First-principles data

Sc$_6$S$_5$ [#12] by r²SCAN → clean-limit London penetration depth (r2SCAN, with any spin-orbit correction) 94 nm, intrinsic coherence length ξ$_0$ (r²SCAN, SOC-corrected where applicable) 2047 nm, λ⟨ω²⟩ (r2SCAN, with any SOC correction) 234 meV², ω$_{log}$ (r2SCAN, with any SOC correction) 21.5 meV
As$_3$Se$_2$ [#166] by r²SCAN → clean-limit London penetration depth (r2SCAN, with any spin-orbit correction) 79 nm, intrinsic coherence length ξ$_0$ (r²SCAN, SOC-corrected where applicable) 616 nm, λ⟨ω²⟩ (r2SCAN, with any SOC correction) 87 meV², ω$_{log}$ (r2SCAN, with any SOC correction) 9.2 meV
Ti$_2$NbC$_2$ [#15] by r²SCAN → clean-limit London penetration depth (r2SCAN, with any spin-orbit correction) 61 nm, intrinsic coherence length ξ$_0$ (r²SCAN, SOC-corrected where applicable) 670 nm, λ⟨ω²⟩ (r2SCAN, with any SOC correction) 891 meV², ω$_{log}$ (r2SCAN, with any SOC correction) 36.1 meV